Simulation summary

Q: What does HSEsol give for chalcopyrite-type CuPN2?
A: The total magnetic moment per atom is 0.00 μB per atom.

Task: estimate the r2SCAN+rVV10 result for Bi2Ag3O6Cl (space group P-31m).
Answer: total magnetic moment per atom 0.00 μB per atom

Task: estimate the r2SCAN+U result for CoRbCsO3 (space group Ama2).
Answer: total magnetic moment per atom 0.00 μB per atom

Q: What does r2SCAN+U give for hexagonal La2O3 (space group P-3m1)?
A: The total magnetic moment per atom is 0.00 μB per atom.

Task: estimate the PBE result for Tl3SbS3 (space group R3m).
Answer: total magnetic moment per atom 0.00 μB per atom

Q: What does r2SCAN+rVV10 give for KFeSe2 (space group C2/c)?
A: The total magnetic moment per atom is 0.00 μB per atom.

Task: estimate the r2SCAN+rVV10 result for InN (space group F-43m).
Answer: total magnetic moment per atom 0.00 μB per atom

Q: What does r2SCAN+U give for Ni2MnTeO6 (space group R3)?
A: The total magnetic moment per atom is 0.10 μB per atom.

Task: estimate the r2SCAN+U result for VFeCu2O4 (space group C2/m).
Answer: total magnetic moment per atom 0.00 μB per atom

Task: estimate the r²SCAN result for PdLi2S2 (space group Cmc21).
Answer: total magnetic moment per atom 0.00 μB per atom

Task: estimate the r²SCAN result for MoMnKF6 (space group F-43m).
Answer: total magnetic moment per atom 0.22 μB per atom

Task: estimate the PBE result for In3Zr (space group I4/mmm).
Answer: total magnetic moment per atom 0.00 μB per atom

Task: estimate the r²SCAN result for UAgF6 (space group P42/m).
Answer: total magnetic moment per atom 0.00 μB per atom

Q: What does r²SCAN give for Fe2CuNaTe4 (space group Cm)?
A: The total magnetic moment per atom is 0.00 μB per atom.

Task: estimate the r2SCAN+rVV10 result for Mg-stabilized sodium beta″-alumina (Al10MgNa2O17) (space group R3m).
Answer: total magnetic moment per atom 0.00 μB per atom

Q: What does r²SCAN give for GaSrLiAs2 (space group P3m1)?
A: The total magnetic moment per atom is 0.00 μB per atom.

Task: estimate the r²SCAN result for CrMnZnO4 (space group C2221).
Answer: total magnetic moment per atom 0.00 μB per atom

Q: What does r2SCAN+U give for VMgBrCl3 (space group P2/m)?
A: The total magnetic moment per atom is 0.00 μB per atom.

Task: estimate the r²SCAN result for ScPt2 (space group I4/mmm).
Answer: total magnetic moment per atom 0.00 μB per atom

Q: What does r2SCAN+rVV10 give for CdCs2IBr3 (space group P21/m)?
A: The total magnetic moment per atom is 0.00 μB per atom.

Q: What does r²SCAN give for GaCsH2 (space group Cmcm)?
A: The total magnetic moment per atom is 0.00 μB per atom.

Task: estimate the PBE result for Li3AlP2 (space group Ibam).
Answer: total magnetic moment per atom 0.00 μB per atom

Task: estimate the PBE result for LiAlSi (space group F-43m).
Answer: total magnetic moment per atom 0.00 μB per atom

Task: estimate the PBE result for glaserite-type K1.5Na0.5CrO4.
Answer: total magnetic moment per atom 0.00 μB per atom

Q: What does r²SCAN give for CdSbS2Cl (space group Pnma)?
A: The total magnetic moment per atom is 0.00 μB per atom.

Q: What does r²SCAN give for Ti2CN (space group I41/amd)?
A: The total magnetic moment per atom is 0.00 μB per atom.

Task: estimate the r2SCANh result for Ruddlesden-Popper Al2La2SrO7 (space group I4/mmm).
Answer: total magnetic moment per atom 0.00 μB per atom

Q: What does r2SCAN+rVV10 give for Ca2Rb3Br6F (space group I4/mmm)?
A: The total magnetic moment per atom is 0.00 μB per atom.

Task: estimate the r²SCAN result for PtLa4BaSi4 (space group Cmcm).
Answer: total magnetic moment per atom 0.00 μB per atom

Task: estimate the r²SCAN result for WScC2 (space group P63/mmc).
Answer: total magnetic moment per atom 0.00 μB per atom

Q: What does r2SCAN+rVV10 give for CaCsBr2Cl (space group P4/mmm)?
A: The total magnetic moment per atom is 0.00 μB per atom.

Q: What does r²SCAN give for Hf4CuP4 (space group P-6m2)?
A: The total magnetic moment per atom is 0.00 μB per atom.